First-principles data

mBEEF gives the osmium boride Os2B3 [P63/mmc] an average volume per atom of 9.4 A^3/atom.
vdW-DF-cx gives Li2AlIrO4 [P2/m] (+2% biaxial strain in the (100) plane) a calculated band gap of 1.53 eV.